Simulation summary

crystal, space group, case, method, remark, ΔHf [eV/atom]
SiSn, P63/mmc, -, DFT (PBEsol), doubtful: it includes the strain energy of another functional's geometry, 0.34
triclinic Pt1 S1 Se1, "P-1, #2", "P-1 chemical order, 54% hetero-pairs", PBE+D3(BJ), -, -0.41